Simulation summary

| Compound | Symmetry | System | Method | Result |
|---|---|---|---|---|
| triclinic BiBaLiI3Cl3 | P1, No. 1 | - | PBEsol | mh* (harmonic average over directions) 0.648 mₑ; isotropic shear modulus μ (Hill approximation) 6.74 GPa; Young's modulus (Voigt–Reuss–Hill average) 18.25 GPa; maximum zone-centre vibrational frequency of the computational cell 272.8 cm^-1; Poisson's ratio (Voigt–Reuss–Hill average) 0.354; vL (polycrystal) 2.556 km s⁻¹ |
| WMo11 | Immm | neutral Mo vacancy (site 3 of 5), 24-atom cell, Mo-rich | PBEsol | defect formation energy 3.3 eV |